Calculated properties

| Compound | Symmetry | Case | Theory | Remark | Result |
|---|---|---|---|---|---|
| Y_Hf in the TiN(001)/m-HfO<sub>2</sub>(010)/TiN(001) stack with 3.7 excess O per nm² | - | interface 1, 2.8 Å from the electrode's outer plane, site bound to 6 O, 9.4×10¹³ /cm² | r2SCAN | one site in one model | electron transfer to the electrode from the defect (QTAIM/Bader), number of electrons -0.27; nearest-neighbour distance of the Y atom (Y–O) 2.140 Å; q<sub>B</sub>(Y), the net Bader charge 2.25 e |
| aqueous WO<sub>2</sub>(OH)-OWO<sub>2</sub>OH + OH⁻ reaction (W–O cleavage, WO<sub>3</sub> cluster model) | - | explicit solvation by 2 extra waters, 1 molar etchant, hydrolytic mechanism | r²SCAN-D4/SMD//B3LYP-D4 | this method missed its lab check; includes the metal's uptake of water; the metal may hold too few waters; forms with a further bridge, which can be much lower, were left out | reactant-complex free energy at 25 °C, referenced to the free reactants -130.5 kJ/mol |
| layered hexagonal (held flat) GaN with Ca on 8.33% of the cation sites and Si on 8.33% of the cation sites | - | clamped to the wurtzite phase's (0001) plane at -2% biaxial strain, one quasi-random Ga40Ca4Si4N48 cell | r²SCAN+rVV10 | the same calculation in HSE06 missed its lab check | computed bandgap energy (counting any defect levels) 1.51 eV |
| rutile TiO<sub>2</sub> | P4<sub>2</sub>/mnm, No. 136 | Co<sub>Ti</sub> defect, total magnetic moment 4 μB for q = -1 and 3 μB for q = -2 | r2SCAN | the spin is unsure; a lower electronic state was found; depends on the cell's size; the host also self-traps holes; from an extrapolated curve; such barriers missed their lab check, and real ones can be far lower | ΔE<sub>b</sub> for hole capture, q = -2 (classical, from potential energy curves along the configuration coordinate) 0.03 eV |
| a-GaZnO (Ga:Zn = 1:1) | - | O atom (bonded to 1 Ga and 2 Zn; 3.45 Å from the defect) at interstitial H (charge -1; as H on metal; nearest metals Zn at 1.6 Å, Zn at 1.8 Å, Ga at 2.9 Å, Zn at 3.2 Å and Zn at 3.3 Å) | LAK on r²SCAN geometries | such values missed their lab check; a learned potential made the glass; usually not the lowest form at this charge | C_Q(¹⁷O) 3.83 MHz |
| MgO (rock salt) with 4 of Mg substituted by B plus 2 Mg-site vacancies in 16 formula units | - | lowest-energy configuration found, zero stress, space group Cm, pseudocubic axes with a ≤ b ≤ c | r²SCAN+rVV10 | not checked against measurements; the rock-salt cell is partly reconstructed; includes local shifts around the defects | site-averaged Mg polar displacement δ<sub>a</sub> 0.084 Å; mean Mg polar displacement along the b axis 0.126 Å; mean Mg polar displacement along the c axis 0.211 Å; P<sub>ion</sub> (formal charges) 64.9 μC/cm2 |
| cation-terminated In<sub>0.5</sub>Ga<sub>0.5</sub>As(001) capped with Al<sub>2</sub>O<sub>3</sub> | - | O vacancy (charge 0; 0.8 Å into the amorphous Al2O3 from the interface; nearest its centre are In at 1.4 Å, Al at 1.9 Å and O at 2.8 Å) in a stack | PBEsol on HSE06 geometries | atoms' shifts narrowly missed their lab check; one small model of the interface; the alloy is an ordered stand-in; atoms move off their sites | initial-state In 3d binding energy shift due to the defect, for a single atom 1.4 Å from the defect centre -0.41 eV; initial-state Al 2p binding energy shift due to the defect, for a single atom 1.9 Å from the defect centre 0.21 eV; initial-state O 1s binding energy shift due to the defect, for a single atom 2.8 Å from the defect centre 0.33 eV; initial-state O 1s binding energy shift due to the defect, for a single atom 3.0 Å from the defect centre -0.19 eV; initial-state Ga 2p binding energy shift due to the defect, for a single atom 3.2 Å from the defect centre 0.40 eV; initial-state O 1s core-electron binding energy shift (ΔCEBE) induced by the defect on one atom lying 3.3 Å from its centre, the lower in value of 2 classes at that radius 0.15 eV |
| α-Al<sub>2</sub>O<sub>3</sub> | - | V<sub>O</sub>-V<sub>O</sub>, total magnetic moment 0 μB for q = 0 and 1 μB for q = -1 | DD-r²SCAN | such values missed their lab check | Franck–Condon energy E<sub>FC</sub> in final charge state 0, from the ground-state geometry of initial charge state -1 1.35 eV; Huang–Rhys S of the final charge state 0 after a vertical transition at the geometry of charge state -1 28; accepting-mode phonon energy ħΩ for charge state 0, along the 0/-1 configuration coordinate 39 meV; Franck–Condon energy E<sub>FC</sub> in final charge state -1, from the ground-state geometry of initial charge state 0 1.15 eV; Huang–Rhys S of the final charge state -1 after a vertical transition at the geometry of charge state 0 26; accepting-mode phonon energy ħΩ for charge state -1, along the 0/-1 configuration coordinate 33 meV |
| O diffusion along the coincidence interface of Ru(0001) with N-terminated TiN(111) | - | domain-matched at 16:13 surface unit cells, 13.9° twist, TiN carrying strains of 0.3% and 0.3% | r2SCAN | this method missed its lab check; an idealized interface; some host atoms leave their sites in the lowest form | E<sub>seg</sub> relative to the most stable bulk Ru site (negative = bound) -2.00 eV |
| reaction Ir(EtCp)(cod)* + H* → Ir(cod)* + EtCpH* on Ir(211) | - | EtCpH: 1-ethylcyclopentadiene, cod: 1,5-cyclooctadiene | harmonic transition-state theory on optB88-vdW//rev-vdW-DF2 | the same calculation in rev-vdW-DF2 missed its lab check on barriers; the saddle is only one stage's, and another may be higher; the barrier may be far too high, as the path may not begin at the reactant's lowest pose; DFT didn't follow the whole path | log10(k<sub>rev</sub>/s⁻¹) at 300 °C, per site at unit coverages -13.0 |
| H-covered InN(000-1) | - | reaction AlCH3(g) + H* → AlH(CH3)* (insertion in a surface bond) at a surface N atom, H on three top atoms in four, 1.30 nm² cell | r²SCAN+rVV10 | - | Bader atomic charge Q(N) of the reacting atom in the transition-state structure -1.49 e; Bader atomic charge Q(H) of the reacting atom in the transition-state structure -0.32 e; Bader atomic charge Q(Al) of the reacting atom in the transition-state structure 2.32 e |
| gaseous Mo(tBu)Cl5 | - | name: (tert-butyl)pentachloromolybdenum | G0W0@ωB97X-D3(BJ)//ωB97X-D3(BJ) | not checked against measurements | binding energy of occupied level 25 counted down from the HOMO, degenerate levels counted once 26.2 eV |